Calculated properties

Compound & Space group & System & Method & Remark & Specific surface energy [J m-2] \\
\hline
HgCdNb2O7 & Ima2 & (011) surface & r2SCAN & may be polar & 1.20 \\
Ga3In5O12 (21-30) surface & P6_3/mmc & - & r2SCAN & - & 1.56 \\